Q: What does PBEsol give for CsBiF4 (space group R-3m)?
A: The calculated Eg (direct) is 4.552 eV.

Task: estimate the HSEsol result for Fe3SO6 (space group R3, No. 146) (under 15 GPa pressure).
Answer: calculated band gap Eg 0.00 eV

Q: What does PET-OMat-S (machine-learned potential) give for full-Heusler NbFe2Al (space group Fm-3m) (+1.5% biaxial strain in the (001) plane, other dimensions held) (remark: without LO-TO splitting)?
A: The maximum zone-center phonon frequency (no LO-TO splitting) is 324 cm⁻¹.

Task: estimate the revPBE result for Ti5S8 (space group C2/m, No. 12) (+2.4% (001) biaxial strain, out-of-plane dimension fixed).
Answer: density of states within about 0.4 eV of the Fermi energy 0.641 states/eV per atom